When Ge1 O8 Ti2 Zr1 (space group Pmmm, #47) is calculated with DFT-HSE06 (remark: doubtful: it includes the strain energy of another functional's geometry), the mixing enthalpy with respect to Pmmm Zr3GeO8 and Pmmm Ti3GeO8 is 41.43 meV/atom.
We ran DFT-HSE06 on Co1 Mn1 Se4 Zn2 (space group P-42m, #111) and found that its cell parameter a is 5.797 Å, its c lattice constant is 5.783 Å, its density ρ is 4.790 g/cc, its mean nearest-neighbor separation is 2.519 Å, its minimum distance from Se to its nearest neighbors is 2.511 Å and its longest Se–X distance (X = first-shell neighbor) is 2.545 Å.
When O1 S2 Sr3 (space group P-3m1, #164) is calculated with DFT-r2SCAN, the direction-averaged hole mass m_h (harmonic mean) is 0.632 mₑ.
When Ge1 W1 Zr1 (space group P-62m, #189) is calculated with PET-OMAD-S (machine-learned potential), the bulk modulus B_0 is 181 GPa.
We ran DFT-PBEsol on Au1 Ni1 Pb2 (space group P-3m1, #164) (-3.6% biaxial strain parallel to (10-10)) and found that its volume per atom is 20.8 Å³ per atom.
We ran HISS on Al1 Pt2 Ta1 (space group P4/mmm, #123) (remark: without LO-TO splitting) and found that its highest optical phonon frequency at Γ is 311 cm-1.
We ran DFT-PBEsol on Hf2 In1 W1 (space group P4/mmm, #123) and found that its bulk modulus B_0 is 140 GPa.
We ran OFR2 on Cu1 Ni2 Zr1 (space group P4/mmm, #123) and found that its electronic DOS in a window of about ±0.2 eV centered on the Fermi energy is 0.329 states/eV per atom and its mean magnitude of the group velocity on the Fermi surface is 4.924 10⁵ m/s.
When B2 Ga3 N1 P4 (space group R3m, #160) is calculated with PET-MAD-S 1.6 (machine-learned potential), the Hill shear modulus is 84.04 GPa, the VRH Young's modulus is 204.9 GPa, the c11 is 226.1 GPa, the c12 is 57.06 GPa, the c13 is 59.06 GPa and the c33 is 299.6 GPa.
When MgLaYAl (space group F-43m) is calculated with rev-vdW-DF2, the electronic DOS in a window of about ±0.2 eV centered on the Fermi energy is 0.696 states/eV per atom and the mean magnitude of the group velocity on the Fermi surface is 2.928 10⁵ m/s.
When ordered Cs0.5K0.5TlO (space group Cm, #8) is calculated with MACE-MPA-0 (machine-learned potential), the lowest zone-centre optic mode frequency (negative when imaginary) is 36.76 cm-1.
When InGaAl2N4 (space group P-42m) (-1% biaxial strain in the (001) plane) is calculated with DFT-r2SCAN, the cell parameter a is 4.512 Å, the c lattice constant is 4.609 Å, the density ρ is 5.212 g/cc, the mean nearest-neighbor separation is 1.938 Å, the minimum distance from In to its nearest neighbors is 2.109 Å and the longest In–X distance (X = first-shell neighbor) is 2.109 Å.
When F9 Lu2 Sc1 (space group R-3, #148) is calculated with DFT-r2SCAN, the ε_s is 13.3.
We ran r²SCAN+rVV10 on In1 Ni2 Sb1 (space group P-6m2, #187) and found that its volume per atom is 16.9 Å³ per atom.
When Au3Ga2 (space group P-3m1) is calculated with DFT-PBEsol, the lowest zone-centre optic mode frequency (negative when imaginary) is 47.93 cm-1.
We ran DFT-r2SCAN on ordered Ge0.375Si0.625 (space group R3m, #160) ([0001] axis strained uniaxially by -1.6%) and found that its volume per atom is 20.8 Å³ per atom.
We ran BEEF-vdW on Al1 C1 W1 Zr1 (space group P-3m1, #164) and found that its volume per atom is 15.2 Å³ per atom.
When Sn2 Ti1 V5 (space group P-4m2, #115) is calculated with DFT-PBEsol, the E_form is -0.13 eV/atom.
We ran DFT-HSE06 on ordered In0.8Al0.2P0.6Sb0.4 (space group Imm2, #44) (pressurized to 6 GPa) and found that its calculated energy band gap is 1.05 eV.
When BaZnGe (space group P63/mmc) (+2.4% biaxial strain in the (0001) plane, other dimensions held) is calculated with DFT-HSE06, the calculated energy band gap is 0.00 eV.
When ordered NaBr0.75I0.25 (space group Pm-3m, #221) is calculated with DFT-r2SCAN, the volume per atom is 28.3 Å³ per atom.
When V2B3 (space group Cmcm) is calculated with AM05, the electronic DOS in a window of about ±0.2 eV centered on the Fermi energy is 0.395 states/eV per atom.
Measurements on unstrained Cu0.75Ni0.25 (alloy, Fm-3m) find a resistivity of 30.6 μΩ cm (polycrystal, 293 K, annealed, nominal composition). We ran DFT-r2SCAN on Cu3 Ni1 (space group P6_3/mmc, #194) (lattice fixed to that of Cu3Al) and found that its electron-phonon resistivity at 300 K is 4.8 uOhm cm.
When Ti4AuIn3 (space group P4/mmm) (on the lattice of Zr4AuIn3) is calculated with DFT-PBEsol, the phonon-induced electrical resistivity parallel to the basal plane at 300 K is 38.38 uOhm cm, the ρ_ph(300 K) along c is 88.55 uOhm cm and the electron mean free path at 300 K is 3.639 nm.